DFT results

[PBE0-D3(BJ)/SMD//B3LYP-D4] aqueous cleavage of the Hf-O bond of Hf(OH)3-OY(OH)2(H2O) (a cluster model of doped or mixed HfO2) by HCl, 3 extra explicit H2O, [preassociated etchant] = 1 M, via initial coordination of the entering group to the metal (remark: this method missed its lab check; includes the metal's uptake of water; the metal may hold too few waters; forms with a further bridge, which can be much lower, were left out): Gibbs energy of the reactant complex relative to the separated reactants (25 °C) = -126.3 kJ/mol, Gibbs energy of the first transition state relative to the separated reactants (Hf-Cl forms, 25 °C) = -105.6 kJ/mol, Gibbs energy of the intermediate relative to the separated reactants (with the bond whole and a new group other than water on the metal, 25 °C) = -132.5 kJ/mol, Gibbs energy of the second transition state relative to the separated reactants (Hf-O breaks, 25 °C) = -71.2 kJ/mol, Gibbs energy of the product complex relative to the separated reactants (25 °C) = -88.5 kJ/mol
[r²SCAN] diamond cubic Si, (N_i–C_i) defect complex, charge -1, Cs symmetry, local vibrational mode: the 4th highest of 6: harmonic wavenumber = 723 cm-1, harmonic wavenumber (¹⁵N in place of ¹⁴N at the defect's N) = 707 cm-1, harmonic wavenumber (³⁰Si in place of ²⁸Si at a Si 1.74 Å from the defect's N) = 718 cm-1
[rev-vdW-DF2//r2SCAN+rVV10] amorphous SiO2 surface bearing 4.1 OH per square nanometre, etch step (*O)2SiF(OH) + HF(g) + NH3(g) → (*O)SiF2(OH) + *OH + NH3(g) (HF breaking the Si-O back bond, with NH3 as the proton's relay), Si site, starting bonds (Å): F 1.59, O 1.59, O 1.61, O 1.63, cell 1.45 nm² (remark: r2SCAN+rVV10 missed its lab check on barriers; a better way to the gas may need less; one patch of a glass that a learned potential made; one site of one small amorphous model; the reference surface relaxed to a lower form; the surface is metastable, as it has a lower form): overall barrier (largest rise from any state to a later one, desorption included) = 1.24 eV
[HSE06] wurtzite ZnO, O_i defect, ground-state structure at each charge state q (remark: not checked against measurements): transition level above valence band (+1/0) = 0.68 eV, pressure coefficient of the transition level's height above the valence band (+1/0) = -21 meV/GPa, pressure coefficient of the transition level's depth below the conduction band (+1/0) = 37 meV/GPa
[r2SCAN+rVV10//rev-vdW-DF2] MoO2Cl2 on Si-terminated tetragonal MoSi2(112) in the presence of preadsorbed oxygen (12.1 × 10¹⁴ atoms/cm²), simulation cell of 1.24 nm² in the surface plane (remark: the same calculation in rev-vdW-DF2 missed its lab check on clean surfaces; the surface itself rearranges; an adsorbed state may be short-lived; it may split as it lands; the layer has a lower arrangement that the search missed; may include a further rebuilding of the surface): adsorption energy (negative if bound) = -1.60 eV
[RPBE//rev-vdW-DF2] O-precovered Mo(110) (11.4 O per nm²) with adsorbed Mo(CO)2, simulation cell of 1.75 nm² in the surface plane (remark: the same calculation in rev-vdW-DF2 missed its lab check on clean surfaces; the layer has a lower arrangement that the search missed): formation energy (against Mo(s), CH4(g), H2O(g) and H2(g)) = 5.05 eV
[HSE06] Si(001) substrate with a SiO2 interfacial layer (IL) under Hf0.5Zr0.5O2, interface 3, the second interface of SiO2 with Hf0.5Zr0.5O2 (remark: one small model of the interface; this method missed its lab check): valence band offset (VBM of amorphous SiO2 less that of amorphous Hf0.5Zr0.5O2) = -0.57 eV, conduction band offset (CBM of amorphous Hf0.5Zr0.5O2 less that of amorphous SiO2) = -1.59 eV
[HSE06] orthorhombic Si2N2O (Cmc21), (Vac_Si–F_O) defect complex, charge -1, spin 1, about C1 symmetry, nucleus: N with 2 Si at 1.64 to 1.65 Å, 3.1 Å from the atom with the most spin: net p spin on the atom (in its PAW sphere) = 0.108 electrons
[r2SCAN + T-matrix and Boltzmann transport] wurtzite AlN, P_Al defect, charge state -2, off-center P, free-carrier scattering neglected, defect concentration 1×10²⁰ cm⁻³, 300 K, RTA (remark: this method missed its lab check on dopants that give free carriers; the defect's scattering is probably a little low): phonon frequency (below which 50% of the heat is carried) = 4.5 THz, phonon mean free path (below which 50% of the heat is carried) = 84 nm
[rev-vdW-DF2] TiH(N(CH3)2)2Cl adsorbed on Al-terminated Al3Ti(110): C-N bond length within the adsorbate = 1.48 Å, Ti-Cl bond length within the adsorbate = 2.42 Å, Ti-H bond length within the adsorbate = 1.86 Å
[PBE0-D3(BJ)//ωB97X-D3(BJ)] gaseous Ge(OEt)2, name: diethoxogermanium (remark: not checked against measurements): vertical ionization energy = 9.31 eV, adiabatic ionization energy (the cation is rearranged) = 8.43 eV, adiabatic electron affinity = 0.33 eV, anion vertical detachment energy = 0.86 eV
[ωB97M(2) with measured sublimation enthalpies] reaction Rh(cod)Cp(g) + 26 HCOOH(g) → Rh(s) + 39 CO(g) + 43/2 H2(g) + 13 H2O(g), cod: 1,5-cyclooctadiene (remark: the same calculation in ωB97M-V missed its lab check): reaction enthalpy at 298 K = 23.60 eV
[HSE06] wurtzite GaN (P63mc), Ti_Ga defect, charge 0, spin 1/2, about Cs symmetry, nucleus: Ga with 4 N at 1.94 to 1.95 Å, 3.2 Å from the atom with the most spin, mean of 2 alike (remark: the isotropic part lacks core polarization): principal ⁶⁹Ga hyperfine value (smallest in size) = 49.7 MHz, principal ⁶⁹Ga hyperfine value (middle in size) = 50.1 MHz, principal ⁶⁹Ga hyperfine value (largest in size) = 56.0 MHz
[HSE06 on r2SCAN+rVV10 geometries] charge-compensated Gd/Sc co-doped polar orthorhombic HfO2 (Pca2_1) with Gd on 3.12% and Sc on 3.12% of cation sites and vacancies on 1.56% of O sites, stress-free, single Hf30GdScO63 special quasirandom structure, collective polarization reversal through the Pbcm intermediate with oxygen crossing the cation planes (remark: 4f levels left out): calculated band gap (at the transition state) = 4.89 eV
[GGA-PBEsol] supported W_6 cluster on bare c-TaN(100) with a distorted substrate, energetically best arrangement flat on the substrate (remark: a soft, vacancy-free slab, unlike the real crystal): shortest W-W distance within the cluster = 2.48 Å, shortest distance to a surface N atom = 2.00 Å, net Bader charge on the cluster = 0.54 e, net Hirshfeld spin moment on the cluster = 0.0 μB, adhesion energy against the free cluster frozen in this shape (positive if bound) = 20.93 eV
[LAK on r2SCAN+rVV10 geometries] 2H-MoSe2 (P63/mmc) substitutionally doped with rhenium to 5.0×10²⁰ cm⁻³ (3.12% of the molybdenum sites), bulk layered material, ordered neutral dopants, lattice constants fixed at pristine r2SCAN+rVV10 values, SOC neglected (remark: the same calculation in HSE06 missed its lab check): calculated change in the band gap (undoped host with as many electrons in jellium) = 0.001 eV
[CCSD(T)//ωB97X-D3(BJ)] gaseous ZrCl4, name: zirconium tetrachloride: vertical ionization energy = 12.01 eV
[HSE06 on r2SCAN geometries] amorphous InGaZnO4 with a low mass density of 4.75 g cm⁻³, O atom (bonded to 2 In and 1 Ga; 3.16 Å from the defect) at an O vacancy holding two H (charge +2; as one H on metal and a hydroxyl; the missing O was bonded to 1 In, 1 Ga and 1 Zn; nearest metals Ga at 1.8 Å, In at 2.1 Å, Zn at 2.6 Å, Ga at 3.1 Å and Zn at 3.8 Å) (remark: such values missed their lab check; a learned potential made the glass; the sign means little, as η is near 1): quadrupole coupling C_Q of ¹⁷O = -4.67 MHz
[PBE0-D3(BJ)//ωB97X-D3(BJ)] the gas-phase ion-pair formation e⁻ + YBr3 → YBr2⁺ + Br⁻ + e⁻ (remark: not checked against measurements): thermochemical threshold energy at 0 K = 7.87 eV
[RPBE on rescaled r2SCAN geometries] TiN (Fm-3m), free-standing 0.64 nm thick (100) film, 3 atomic layers, with 5.6 F atoms/nm² adsorbed in an ordered layer on the top face (remark: not checked against measurements): adsorption energy per F atom (against ½ F2, negative if bound, without zero-point energy) = -3.89 eV
[scalar-relativistic LDA] an isolated pair of neutral Cd and Au atoms, lowest electronic state found, spin-unrestricted (remark: unlike r2SCAN's): net number of unpaired spins (0.5 Å apart) = 3, net number of unpaired spins (1 Å apart) = 1, net number of unpaired spins (1.1 Å apart) = 1
[transition-state theory on rev-vdW-DF2//r2SCAN+rVV10] amorphous Al2O3 with 7.2 OH per nm², reaction CF3COOH → C2O2F3* + H*, 1.11 nm² cell, gas at 10 Pa (remark: this method missed its lab check on sticking probabilities; no saddle was found; one patch of a glass that a learned potential made; the product can fall back, so it assumes a further step that takes 1 s; the slab has a lower form): log10 of the net rate per site in s⁻¹, ignoring competing reactions (150 °C) = 3.7, log10 of the net rate per site in s⁻¹, ignoring competing reactions (250 °C) = 0.3, log10 of the net rate per site in s⁻¹, ignoring competing reactions (350 °C) = -2.0, log10 of the net rate per site in s⁻¹, ignoring competing reactions (450 °C) = -3.7
[harmonic transition-state theory on optB88-vdW//rev-vdW-DF2] surface reaction OH(ads) → H(ads) + O(ads) on Si-terminated t-WSi2(112), t = tetragonal (remark: the same calculation in rev-vdW-DF2 missed its lab check on barriers; the surface itself rearranges): log10 of the forward rate constant in s⁻¹ (200 °C) = -1.2, log10 of the forward rate constant in s⁻¹ (300 °C) = 1.2, log10 of the forward rate constant in s⁻¹ (400 °C) = 2.8, log10 of the backward rate constant in s⁻¹ (300 °C, per site at unit coverages) = -0.7
[r2SCAN+rVV10] (10-14) surface of NiCl2, reaction Ni* + Cl* + CH3OH(g) → Ni(OCH3)* + HCl(g) at a top Ni atom (originally bonded to 5 Cl), lateral cell area of 1.44 nm² (remark: not checked against measurements): reaction energy of the ligand's uptake = 0.31 eV
[RPBE on rescaled rev-vdW-DF2 geometries] Co/Si-terminated CoSi(100) with one Co atom 3.0 Å below the surface replaced by Ga (remark: the same calculation in rev-vdW-DF2 missed its lab check on pure metals; the clean slab may be magnetic; metastable, as a structure with a displaced host atom lies lower): substitution energy (Ga taken from gaseous GaH3 minus 3/2 H2, Co returned to ferromagnetic solid Co) = 0.89 eV
[r2SCAN-D4//ωB97X-D3(BJ)] addition WO2Cl2(g) + H2(g) → W(OH)2Cl2(g) (remark: not checked against measurements; strong spin-orbit coupling is left out): reaction enthalpy at 298 K = 136.0 kJ/mol
[r2SCAN with semicore states] amorphous phase of In-Ga-Zn-O with 2:3:1 cation stoichiometry, Ga atom (bonded to 5 O at 1.85 to 1.99 Å), undefected host, quenched structure no. 2 (remark: such values missed their lab check; a learned potential made the glass): quadrupole coupling C_Q of ⁷¹Ga = -7.4 MHz
[HSE06] alpha-AlF3 (R-3c), Cr_i defect (remark: a lower state may be missing; this method missed its lab check on levels): zero phonon line (hole capture at charge +1) = 5.72 eV, relaxation energy (hole capture at charge +1) = 1.62 eV, mean phonon energy (hole capture at charge +1) = 62 meV, lower bound on the Huang Rhys factor (hole capture at charge +1) = 26.3, classical barrier to nonradiative capture (hole capture at charge +1) = 2.59 eV, emission peak if radiative (hole capture at charge +1) = 4.10 eV
[r²SCAN] cubic TiSrO3 (Pm-3m), cubic perovskite structure, relaxed shear deformation along [100] on (001) (remark: in r2SCAN the structure is unstable, or nearly so, even before it's strained): distance between the Sr-O neighbours that the load stretches most (at 0% shear strain) = 2.762 Å, distance between the Sr-O neighbours that the load stretches most (at 1.4% shear strain) = 2.782 Å, distance between the Sr-O neighbours that the load stretches most (at 3.5% shear strain) = 2.811 Å, distance between the Sr-O neighbours that the load stretches most (at 7% shear strain) = 2.861 Å, distance between the Sr-O neighbours that the load stretches most (at 10.5% shear strain) = 2.913 Å, distance between the Sr-O neighbours that the load stretches most (at 14% shear strain) = 2.966 Å
[HSE06] substitutional fluorine impurity (F_O) in amorphous In-Ga-Zn-O of composition In:Ga:Zn = 5:1:3, originally fourfold-coordinated O site, 1.99 Å to Zn, 2.08 Å to In, 2.12 Å to Zn, 2.19 Å to In (remark: a learned potential made the glass; not checked against measurements; one site in one model; may include the glass's own relaxation; in a larger cell the conduction band may take its electrons): transition level below conduction band (+1/-1) = -0.80 eV
[HISS] SiO2/Si(001) (model 3), Si dangling bond (backed by three Si, a centre of the Pb family) near the interface, depth in Si = 0.9 Å, relative to interface 1 (remark: one site in one model; the same calculation in HSE06 failed its lab check): transition level above valence band of Si (+1/0) = 0.08 eV, transition level above valence band of Si (0/-1) = 1.19 eV
[RPBE] hexagonal WAl5 (P6322), N_i defect (remark: not checked against measurements): formation energy relative to that of N's most stable site (extreme Al-rich limit, where a native defect costs no energy) = 0.00 eV, formation energy relative to that of N's most stable site (extreme W-rich limit, where a native defect costs no energy) = 0.00 eV, formation energy relative to that of N's most stable site (chemical potentials midway between their two extremes) = 0.00 eV